r²SCAN+rVV10 predicts that N2S3O (Cc) has a hole mass 13° off [101] of 3.9 m_0, an effective hole mass parallel to b of 6.5 m_0 and a hole mass 9° off [10−1] of 12 m_0.
r²SCAN+rVV10 gives Sr2ThHfP4 (P2/m) a reflectance (λ = 450 nm) of 31 %, a reflectance (λ = 550 nm) of 39 %, a reflectance (λ = 633 nm) of 40 % and a reflectance (λ = 650 nm) of 40 %.
r2SCAN predicts that monoclinic Ce2Ac3UN6 (C2/m) has a resistivity–mean free path product along the worst axis of 79.2 ×10⁻¹⁶ Ω m².
r2SCAN predicts that monoclinic Sc3TaNb2C6 (C2/m) (remark: metallic, and in good metals electrons carry most of the heat) has a bulk/shear modulus ratio of 1.32, a speed of sound (longitudinal) of 8.40 km/s, a transverse elastic wave velocity vt of 5.15 km/s, an average acoustic velocity of 5.69 km/s, a θD of 745 K and a minimum lattice contribution to the thermal conductivity of 2.0 W/m·K.
r²SCAN+rVV10 gives orthorhombic KInSiS4 (Cmcm) an average QTAIM atomic volume of K of 20.9 Å^3, an average QTAIM atomic volume of In of 19.8 Å^3, an average QTAIM atomic volume of Si of 5.8 Å^3 and an average QTAIM atomic volume of S of 35.1 Å^3.
r2SCAN gives cubic Laves phase ThIr2 a DOS at EF with SOC of 1.00 per eV per atom.
r²SCAN+U gives monoclinic Ce4CIBr4 (C2/m) a mean atomic volume of 31.6 Å3/atom.
r²SCAN+rVV10 predicts that monoclinic La6GeBi2Te3 (C2/m) has a formation energy per atom of -1.57 eV atom⁻¹.
r2SCAN gives hexagonal Hf4GeC2Bi (P-6m2) a g(EF) of 0.40 per eV per atom.
r2SCAN predicts that monoclinic Mg2Ag3Ga4 (C2/m) has an imaginary part of the dielectric constant due to interband transitions at 3 eV of 11 and an imaginary part of the dielectric constant due to interband transitions at 5 eV of 2.7.
r2SCAN gives tetragonal FeRh3 (I4/mmm) a resistivity–mean free path product along the worst axis of 22.7 ×10⁻¹⁶ Ω m².
HSE06 predicts that orthorhombic SrCaPb (Pnma) has a computed energy gap of 0.64 eV.
r²SCAN+rVV10 predicts that monoclinic C12H12Cu2N8 (P2_1/c) has a formation energy per atom of 0.04 eV atom⁻¹.
r2SCAN predicts that orthorhombic HfVCr (Imma) has a Vzz(Hf) of 3.23 ×10²¹ V/m², an asymmetry parameter η of the Hf EFG tensor of 0.41, a Hf quadrupolar coupling constant CQ (absolute value) of 264 MHz, a highest pure quadrupole resonance frequency of hafnium of 55.5 MHz, a Vzz(V) of 0.71 ×10²¹ V/m² and an asymmetry parameter η of the V EFG tensor of 0.80.
r²SCAN+rVV10 predicts that SrSe2 (I4/mcm) has an electron effective mass of 0.46 m_0.
r2SCAN gives monoclinic CsTb(CO3)2 (C2/c) a formation energy per atom of -2.31 eV atom⁻¹.